Computed values

Compound	Symmetry	Theory	Remark	Enthalpy of mixing ΔH_mix from the P2/m end members MgPbSn4Se6 and MgPbSn4S6 [meV per atom]
Sn4PbMgSe3S3	#10	r2SCAN	doubtful: the cell and its end members may not have kept one structure	6.098
MgPbSn4SeS5	Pm	PBEsol	doubtful: the cell and its end members may not have kept one structure	3.004